Simulation summary

Within TPSS, a (110) slab of AuC2K (space group P4/mmm, no. 123) (film 14.9 angstroms in thickness) is found to have an ionization potential of 4.85 eV. Within DFT-HSE06, Zr substituting for Ta (site 1 of 2) in Bi4Ta2O11 (space group P-1) (1 in 4) is found to have a calculated widest gap near the Fermi level of 2.656 eV, a calculated gap between filled and empty levels of 0.889 eV, a net spin moment of the cell of 1 μB and a largest spin moment on one atom of 0.194 μB. Within DFT-HSE06, a (110) slab of half-Heusler RhSbTi (film 10.7 angstroms in thickness) is found to have an ionization potential of 4.54 eV. AgInSe2O8 (space group C2/m) was studied in DFT-r2SCAN (remark: doubtful: two programs disagree under PBEsol), where its calculated band gap equals 1.32 eV. Within PBEsol+DMFT, In2NTi2 (space group C2/m, no. 12) is found to have a largest lasting moment of a d shell in the paramagnet of 0.109 μB, a largest instantaneous moment of a d shell of 1.568 μB and a mass enhancement of the quasiparticles of 1.174. A neutral vanadium antisite on the gallium site in GaNiV (space group P63/mmc, no. 194) (36-atom supercell, referenced to the pure elements) was studied in DFT-r2SCAN (remark: doubtful), where its defect formation energy equals -0.83 eV. Within DFT-PBEsol, Al2Cr (space group I41/amd, no. 141) is found to have a net moment of 0.69 μB per atom. BaIr8P4 (space group I4/m, no. 87) was studied in DFT-PBEsol, where its density of states within about 0.4 eV of the Fermi level equals 0.411 states/eV per atom, its shear modulus (Hill average) equals 88.18 GPa, its Young's modulus (Hill average) equals 234.3 GPa, its elastic constant C11 equals 344.5 GPa, its elastic constant C12 equals 185.3 GPa and its elastic constant C13 equals 175.3 GPa. The (110) surface of MnNi2Ga3 (space group P4/mmm) (3.9 Å film) was studied in DFT-PBEsol, where its work function equals 4.58 eV. Within rVV10, a sheet of H2Cd2O3 (space group P-3m1) (2 layers) is found to have a cleavage energy of 0.50 J/m². Within MN15-L, vanadium (space group Im-3m, no. 229) is found to have a calculated band gap of 0.00 eV. When it is measured, the band gap is 0 eV (a metal, no gap). Fe6GaGe (space group P-6m2, no. 187) was studied in DFT-PBEsol, where its density equals 8.614 g/cm³, its mean distance to the nearest neighbour equals 2.474 Å, its lattice constant a equals 5.076 Å, its lattice constant c equals 4.125 Å and its mean distance from Fe to its 12 nearest neighbours equals 2.529 Å. MnP-type molybdenum monoarsenide was studied in DFT-PBEsol, where its elastic Debye temperature equals 423.0 K. Within PBEsol+U, In_Cu in triclinic copper(II) tungstate (1/4 substitution) (remark: not the ground state) is found to have a net spin moment of the cell of 2 μB and a largest spin moment on one atom of 0.537 μB. Within DFT-r2SCAN, Zn_Ag (site 1 of 3) in Ag5Cu2 (space group R-3m, no. 166) (1/20 substitution) (remark: doubtful) is found to have a density of states within about 0.4 eV of the Fermi level of 0.241 states/eV per atom. Within DFT-r2SCAN, CIn6NP (space group P-1, no. 2) is found to have a density of states within about 0.4 eV of the Fermi level of 0.220 states/eV per atom and an energy of mixing from In6CN2 and In6CP2 in the C2/m structure of 28.45 meV/atom. Within rev-vdW-DF2, AlAs4Ga5Sb2 (space group Pmm2, no. 25) (remark: doubtful: it includes the strain energy of another functional's geometry) is found to have an energy of formation of -0.23 eV per atom. Within DFT-HSE06, I_S (site 1 of 2) in GaO2PS2 (space group P1, no. 1) (1/12 substitution) is found to have a lattice constant a of 5.142 Å, a lattice constant b of 5.420 Å, a lattice constant c of 5.693 Å, a mean distance from the doped site to its 2 nearest neighbours of 2.663 Å and a change in volume per atom of 5.627 %. CdCu4Ge2Se8Zn (space group Amm2, no. 38) was studied in PET-OMat-S (machine-learned potential), where its energy of formation equals -0.35 eV per atom. The (101) surface of CaWO4 (space group I41/a) (9.5 Å film) was studied in HISS, where its ionization potential equals 7.91 eV. Ir2NbTa4W3 (space group Amm2, no. 38) was studied in MACE-MPA-0 (machine-learned potential), where its energy of formation equals -0.26 eV per atom. Within DFT (LDA), Lu_Ba (site 3 of 3) in 6H-Ba4O9Ta2 (space group P63/m, no. 176) (1/8 substitution) (remark: doubtful: it includes the strain energy of another functional's geometry) is found to have a substitution energy of 0.43 eV. Within DFT-r2SCAN, Cd substituting for Ge in A15 V3Ge (space group Pm-3n) (1 in 8) is found to have a lattice constant a of 4.760 Å, a mean distance from the doped site to its 12 nearest neighbours of 2.748 Å and a change in volume per atom of 1.508 %. Within DFT-r2SCAN, AsBiGa2Sn4 (space group I-4, no. 82) is found to have a calculated band gap of 0.00 eV. Within DFT-PBEsol, a (11-20) slab of CdMg2Se4Zn (space group P3m1, no. 156) (film 8.3 angstroms in thickness) is found to have an electron affinity of 3.83 eV. Within DFT-r2SCAN, Mg3CuO4 (space group Pm-3m) is found to have a calculated band gap of 0.00 eV. Within N12, Ga2MoO8Sb (space group Cmmm, no. 65) (remark: not the ground state) is found to have a net moment of 0.08 μB per atom. Neutral Va_Ge (site 1 of 3) in Ge4Ni3PtSr2 (space group P-4m2, no. 115) (supercell size: 30 atoms) was studied in DFT-HSE06, where its density of states within about 0.4 eV of the Fermi level equals 0.475 states/eV per atom. Within PET-OMAD-S (machine-learned potential), Ag2CdSSiTe3 (space group P1, no. 1) is found to have a volume of 28.1 Å³ per atom. A 2D slab of F12NiV2 (space group P-1, no. 2) (1L) was studied in HISS, where its net moment equals 0.13 μB per atom. A neutral Pt-on-Zr antisite in ZrMnPt2 (space group P4/mmm) (32-atom cell, from the pure elements) was studied in DFT-PBEsol, where its defect formation energy equals 2.00 eV. Within DFT-PBEsol, AgBa2In2 (space group C2/m, no. 12) is found to have an elastic Debye temperature of 165.7 K.